Calculated properties

Task: estimate the r2SCAN meta-GGA result for La2Pt2Ag3 (space group C2/m, No. 12).
Answer: field gradient's asymmetry (La) 0.64, field gradient Vzz (Pt) 28.3 ×10²¹ V/m² and field gradient's asymmetry (Pt) 0.88

Task: estimate the r2SCAN meta-GGA result for LaPt4Si (space group Cmcm, No. 63).
Answer: field gradient's asymmetry (La) 0.00

Task: estimate the r2SCAN meta-GGA result for VPd4Au (space group Pmmm).
Answer: field gradient's asymmetry (V) 0.03, field gradient Vzz (Au) -2.07 ×10²¹ V/m² and field gradient's asymmetry (Au) 0.62

Q: What does r2SCAN meta-GGA give for CaPtCuAl5 (space group Imm2)?
A: The field gradient's asymmetry (Cu) is 0.38.

Q: What does r2SCAN meta-GGA give for TiTaCo2Ir2Zn2 (space group P-4m2, No. 115)?
A: The field gradient's asymmetry (Ti) is 0.41, the field gradient Vzz (Ta) is -0.38 ×10²¹ V/m² and the field gradient's asymmetry (Ta) is 0.55.

Q: What does r2SCAN meta-GGA give for La3Ir2PtZn3 (space group P-62m, No. 189)?
A: The field gradient's asymmetry (La) is 0.56, the field gradient Vzz (Ir) is 19.9 ×10²¹ V/m² and the field gradient's asymmetry (Ir) is 0.00.

Task: estimate the r2SCAN meta-GGA result for Y3RhPt2Zn2In (space group Amm2, No. 38).
Answer: field gradient's asymmetry (Rh) 0.17, field gradient Vzz (Pt) 28.7 ×10²¹ V/m² and field gradient's asymmetry (Pt) 0.18

Q: What does r2SCAN meta-GGA give for Ba8RhPt2Zn (space group P2/m, No. 10)?
A: The field gradient's asymmetry (Rh) is 0.69, the field gradient Vzz (Pt) is -5.57 ×10²¹ V/m², the field gradient's asymmetry (Pt) is 0.76, the field gradient Vzz (Zn) is 1.06 ×10²¹ V/m² and the field gradient's asymmetry (Zn) is 0.94.

Q: What does r2SCAN+U+rVV10 give for Mn(CO3)(O2) (space group P1, No. 1)?
A: The field gradient's asymmetry (Mn) is 0.15.

Q: What does r2SCAN+rVV10 give for RhIrBi6 (space group P-1, No. 2)?
A: The field gradient's asymmetry (Rh) is 0.22, the field gradient Vzz (Ir) is -9.56 ×10²¹ V/m², the field gradient's asymmetry (Ir) is 0.54, the quadrupole coupling size (Ir) is 189 MHz and the highest NQR line (Ir) is 98.8 MHz.

Q: What does r2SCAN meta-GGA give for CeThIr2P2 (space group P-3m1, No. 164)?
A: The field gradient's asymmetry (Th) is 0.06, the field gradient Vzz (Ir) is 43.1 ×10²¹ V/m² and the field gradient's asymmetry (Ir) is 0.03.

Task: estimate the r2SCAN meta-GGA result for BaYAuS3 (space group Cmcm, No. 63).
Answer: field gradient's asymmetry (Ba) 0.16

Task: estimate the r2SCAN+U result for LiNi2TeO6 (space group R3, No. 146).
Answer: field gradient's asymmetry (Li) 0.34 and field gradient's asymmetry (Te) 0.20

Q: What does r2SCAN meta-GGA give for HfMnAu4 (space group C2/m, No. 12)?
A: The field gradient's asymmetry (Hf) is 0.16.

Q: What does r2SCAN meta-GGA give for Co2Pt7 (space group Fmmm)?
A: The field gradient's asymmetry (Co) is 0.02 and the quadrupole coupling size (Co) is 46.8 MHz.

Task: estimate the r2SCAN meta-GGA result for Y2Ru3Pt (space group R-3m, No. 166).
Answer: field gradient's asymmetry (Ru) 0.65